First-principles data

| compound | space group | system | expt. | method | remark | result |
|---|---|---|---|---|---|---|
| SnGe$_4$Se$_3$Te$_2$ | I4mm, #107 | biaxially strained by +1% in the (110) plane | - | r2SCAN meta-GGA | - | m$_h$* (harmonic average over directions) 0.139 m_0; E$_{strain}$ 1.627 meV atom⁻¹; average in-plane stress (tensile positive) 1.112 GPa |
| ScSiTe$_3$ | R$\bar{3}$, #148 | - | - | r2SCAN+D3(BJ) | - | m$_h$* (harmonic average over directions) 0.318 m_0 |
| ZnSb2O6 | P-31m | - | - | DFT (PBEsol) | doubtful | m$_h$* (harmonic average over directions) 3.210 m_0 |
| FeNb2S6 | Cm | +0.8% uniaxial strain along [010] | - | vdW-DF-C09 | doubtful | m$_h$* (harmonic average over directions) 1.929 m_0 |
| AgBGeS$_4$ | I$\bar{4}$, #82 | - | - | vdW-DF-cx | - | m$_h$* (harmonic average over directions) 1.645 m_0 |
| CaAu$_2$SiSe$_4$ | I222, #23 | - | - | MS0 | - | m$_h$* (harmonic average over directions) 0.677 m_0 |
| Be$_2$Sn$_2$P$_3$As | C2, #5 | - | - | r2SCAN+SOC | - | m$_h$* (harmonic average over directions) 0.221 m_0 |
| SnP$_2$O$_6$F$_2$ | P$\bar{3}$, #147 | - | - | DFT-LDA | doubtful | m$_h$* (harmonic average over directions) 3.735 m_0 |
| TlSe-type TlS | - | - | hole mass 0.11 m_e (tetragonal, density-of-states) | DFT (PBEsol) | doubtful: the gap is so narrow that the bands may be inverted | m$_h$* (harmonic average over directions) 0.468 m_0 |
| Be2Zn5Se2Te5 | R3m | - | - | DFT (PBEsol) | - | m$_h$* (harmonic average over directions) 0.267 m_0 |
| BaCaSnAs2 | Cmc21 | - | - | r2SCAN meta-GGA | - | m$_h$* (harmonic average over directions) 0.320 m_0 |
| CsBiSSe | R3m, #160 | +1.6% biaxial strain in (0001), no Poisson relaxation | - | r2SCAN meta-GGA | - | m$_h$* (harmonic average over directions) 0.949 m_0; E$_{strain}$ 4.221 meV atom⁻¹; average in-plane stress (tensile positive) 1.259 GPa |
| FrKLuAgCl$_6$ | F$\bar{4}$3m, #216 | - | - | SCAN | - | m$_h$* (harmonic average over directions) 0.872 m_0 |
| Ruddlesden–Popper Ba$_3$Zr$_2$O$_7$ | - | - | - | DFT (PBEsol) | doubtful | m$_h$* (harmonic average over directions) 1.433 m_0 |
| AlVTa$_2$O$_8$ | I$\bar{4}$, #82 | - | - | DFT (PBEsol) | doubtful | m$_h$* (harmonic average over directions) 2.264 m_0 |
| Al$_2$SnTe | I$\bar{4}$2d, #122 | constrained to the Al$_2$SnSe lattice | - | WC | - | m$_h$* (harmonic average over directions) 0.313 m_0 |